First-principles data

| crystal | symmetry | case | method | remark | surface energy [J/m2] |
|---|---|---|---|---|---|
| ZrBeSi | P63/mmc | (11-20) surface, 3.7 Å film | LDA | doubtful: it includes the strain energy of another functional's geometry | 2.70 |